First-principles data

an O vacancy near the interface of amorphous Al2O3 on amorphous InGaZn4O7, 0.1 Å into the amorphous Al2O3 from interface 1 by HSE06 (remark: one site in one model; a metastable level; this method missed its lab check) -> +1/0 trap level above the valence band edge of amorphous InGaZn4O7 2.24 eV
oxygen vacancy with incorporated nitrogen near the interface between amorphous HfO2 and the amorphous InGaZn4O7 beneath it, 0.9 Å into the a-InGaZn4O7 from interface 2 by r²SCAN (remark: one site in one model; the glass itself may hold the carrier; includes a wider rearrangement of the stack; the same calculation in HSE06 missed its lab check) -> +4/-1 trap level above the valence band edge of amorphous InGaZn4O7 1.17 eV